Simulation summary

Q: What does DFT-r2SCAN give for hexagonal Ca3GaN3 [P63/m, No. 176]?
A: The mean electron mass is 0.27 electron masses.

Task: estimate the DFT-HSE06 result for HgB4O7 [Pmn21].
Answer: calculated least direct gap 3.71 eV, calculated band gap with spin-orbit coupling 3.53 eV and calculated least direct gap with spin-orbit coupling 3.67 eV

Task: estimate the DFT-r2SCAN result for the 155Gd Mössbauer spectrum of monoclinic BaGdF5 [C2/c, No. 15].
Answer: isomer shift against a source in SmPd3 (Gd) 0.60 mm/s, quadrupole coupling (Gd) 4.39 mm/s, field gradient Vzz (Gd) 9.98 ×10²¹ V/m² and field gradient's asymmetry (Gd) 0.69

Task: estimate the DFT-r2SCAN result for monoclinic MgPt6B3 [Cm, No. 8].
Answer: colour CIELAB (L*) 80, colour CIELAB (a*) 2, colour CIELAB (b*) 3 and colour CIELAB (C*) 4